BaZn4Si3 (P4/mmm) by optB88-vdW -> E_f -0.23 eV atom⁻¹